First-principles data

Calculations on the (0 0 1) LiAlGeO4 surface (Imma, orthorhombic) (alt. termination) with r2SCAN (remark: may be polar) yield an E_surf of 2.23 J m⁻².

Calculations on LiZn2AlSe4 (I-4, tetragonal) with r2SCAN yield a formation energy of -1.05 eV per atom.

Calculations on Cr³⁺ in Cs2KYBr6 at P = 1 GPa with our DFT code and PySCF (cRPA) yield a ⁴A_2 → ²E transition energy of 1.220 eV, an E_abs(⁴A_2 → ⁴T_2) of 0.9941 eV, a Stokes shift of the ⁴T_2 state of 0.171 eV and an emission energy Eem of 0.8227 eV.

With r2SCAN+rVV10, we obtain for CsAcTe2 (Fm-3m) a total magnetic moment per atom of 0.00 μB/atom.